First-principles data

Bi on Hf's site in monoclinic HfO2 (P21/c) was studied in HSE (remark: a further charge may be stable; this method missed its lab check), where its highest stable charge q equals 1 e and its minimum stable charge state equals -1 e. Within transition-state theory on r²SCAN+rVV10, MoF6 adsorbed on a full inhibitor layer of aniline (bound by aniline → C6H6N* + ½ H2; 2.0 per nm²) on bare W(110) (1.48 nm² cell) (remark: not checked against measurements; with estimated vibrations) is found to have a kB T² d ln k_des/dT for molecular desorption at 400 °C of 4.46 eV, a log10 of the desorption prefactor of the molecularly adsorbed species in s⁻¹ at 400 °C of 16.6, a log10[k_des,mol (s⁻¹)] at 250 °C of -26.4, a log10[k_des,mol (s⁻¹)] at 400 °C of -16.8 and a log10[k_des,mol (s⁻¹)] at 550 °C of -10.8. Within rev-vdW-DF2, SiCH3 adsorbed on Si-terminated IrSi(011) (axes b < a < c) is found to have a shortest Si–Ir bond length between adsorbate and surface of 2.41 angstrom, a minimum Si-Si bond length between adsorbate and surface of 2.57 angstrom, a C–H bond length in the adsorbate of 1.10 angstrom and a C–Si bond length in the adsorbate of 1.88 angstrom. Fluorine incorporated on the oxygen sublattice (FO) in beta-gallium(III) oxide (O position with three nearest neighbors, two of them Ga on octahedral sites, defect charge +1) was studied in HSE, where its shortest F–Ga interatomic distance equals 1.94 angstrom, its spring constant for stretching between fluorine and the closest gallium atom equals 5.1 eV/Å², its 2nd to 3rd shortest F–Ga interatomic distance equals 2.18 angstrom and its bond-stretching force constant between fluorine and each of its 2nd to 3rd closest gallium atoms equals -0.7 eV/Å².